DFT results

LaGaAl (space group P-6m2) / PET-OMat-S (machine-learned potential) / elastic constant C44 54.43 GPa / Poisson's ratio (Hill average) 0.195 / longitudinal speed of sound in a polycrystal 4.910 km/s / transverse speed of sound in a polycrystal 3.022 km/s / elastic Debye temperature 341.1 K
MgCaAuAg (space group F-43m) / PBEsol / elastic constant C44 17.82 GPa / Drude plasma energy (mean over directions) 6.558 eV / resistivity times mean free path, ρλ (mean over directions) 10.32 10⁻¹⁶ Ω m² / Poisson's ratio (Hill average) 0.381 / longitudinal speed of sound in a polycrystal 3.342 km/s / transverse speed of sound in a polycrystal 1.466 km/s
TiW (space group P4/nmm) / PET-OMAD-S (machine-learned potential) / elastic constant C44 53.37 GPa / Poisson's ratio (Hill average) 0.356 / longitudinal speed of sound in a polycrystal 4.372 km/s / transverse speed of sound in a polycrystal 2.065 km/s / elastic Debye temperature 274.9 K
Au4Zn2Al (space group I4/mmm) / MACE-MPA-0 (machine-learned potential) / elastic constant C44 43.64 GPa / Poisson's ratio (Hill average) 0.440
GeSi5 (space group P3m1) / PET-OMAD-S (machine-learned potential) / elastic constant C44 43.31 GPa / Poisson's ratio (Hill average) 0.258 / Vickers hardness (empirical estimate) 7.354 GPa / longitudinal speed of sound in a polycrystal 7.184 km/s / transverse speed of sound in a polycrystal 4.106 km/s / elastic Debye temperature 497.0 K
LaZn (space group Pm-3m) / PBEsol / elastic constant C44 39.22 GPa / Poisson's ratio (Hill average) 0.284 / longitudinal speed of sound in a polycrystal 3.632 km/s / transverse speed of sound in a polycrystal 1.994 km/s / elastic Debye temperature 226.0 K
RhPTe (space group P213) / r2SCAN / elastic constant C44 78.43 GPa / Poisson's ratio (Hill average) 0.227 / longitudinal speed of sound in a polycrystal 5.860 km/s / transverse speed of sound in a polycrystal 3.485 km/s / elastic Debye temperature 433.8 K
LiHgSeI (space group R3m) / PET-OMat-S (machine-learned potential) / elastic constant C44 5.83 GPa / Poisson's ratio (Hill average) 0.340 / longitudinal speed of sound in a polycrystal 2.595 km/s / transverse speed of sound in a polycrystal 1.276 km/s / elastic Debye temperature 134.5 K
MgGa2Ge (space group P4/mmm) / PET-OMat-S (machine-learned potential) (remark: doubtful: it relaxed to a cell whose proportions differ from the given one's by over 8%) / elastic constant C44 5.89 GPa / Poisson's ratio (Hill average) 0.414 / longitudinal speed of sound in a polycrystal 3.703 km/s / transverse speed of sound in a polycrystal 1.419 km/s / elastic Debye temperature 179.5 K
BaLaCa2Pt (space group P4/mmm) / PET-OMat-S (machine-learned potential) / elastic constant C44 11.24 GPa / Poisson's ratio (Hill average) 0.303 / longitudinal speed of sound in a polycrystal 3.113 km/s / transverse speed of sound in a polycrystal 1.656 km/s / elastic Debye temperature 162.2 K
Cd2HgZnSe4 (space group P-4m2) / PBEsol / elastic constant C44 24.38 GPa / Poisson's ratio (Hill average) 0.357 / longitudinal speed of sound in a polycrystal 3.526 km/s / transverse speed of sound in a polycrystal 1.663 km/s / elastic Debye temperature 186.3 K
BeAg2SiS4 (space group I-42m) / PBEsol / elastic constant C44 34.38 GPa / highest zone-centre vibration of the computed cell 582.8 cm⁻¹ / Poisson's ratio (Hill average) 0.340 / longitudinal speed of sound in a polycrystal 5.204 km/s / transverse speed of sound in a polycrystal 2.564 km/s / elastic Debye temperature 323.6 K
beta-cristobalite SiO2 (space group I-42d) / PET-OMAD-S (machine-learned potential) / elastic constant C44 23.91 GPa / highest zone-centre vibration of the computed cell 1092 cm⁻¹ / Poisson's ratio (Hill average) 0.042 / longitudinal speed of sound in a polycrystal 5.330 km/s / transverse speed of sound in a polycrystal 3.687 km/s / elastic Debye temperature 481.2 K; vs observed: SiO2 (amorphous): Poisson's ratio = 0.17 (glass), transverse speed of sound = 3765 m/s (293 K, fused quartz); SiO2 (hexagonal, P3121): Debye temperature = 602 K (from elastic constants, from elastic data); SiO2 (phase not stated): longitudinal speed of sound = 5.9 km/s (ceramic, density 2.63 g/cm3, plate impact tests)
V3Cr (space group P4/mmm) / SevenNet-l3i5 (machine-learned potential) / elastic constant C44 42.93 GPa / Poisson's ratio (Hill average) 0.384 / longitudinal speed of sound in a polycrystal 6.424 km/s / transverse speed of sound in a polycrystal 2.784 km/s / elastic Debye temperature 399.7 K
In2PBi (space group I-42d) / PET-OMAD-S (machine-learned potential) / elastic constant C44 27.06 GPa / Poisson's ratio (Hill average) 0.310 / longitudinal speed of sound in a polycrystal 3.373 km/s / transverse speed of sound in a polycrystal 1.770 km/s / elastic Debye temperature 187.9 K
HfCuSn (space group F-43m) / PBEsol / elastic constant C44 54.71 GPa / Drude plasma energy (mean over directions) 4.775 eV / resistivity times mean free path, ρλ (mean over directions) 12.49 10⁻¹⁶ Ω m² / Poisson's ratio (Hill average) 0.293 / longitudinal speed of sound in a polycrystal 4.373 km/s / transverse speed of sound in a polycrystal 2.368 km/s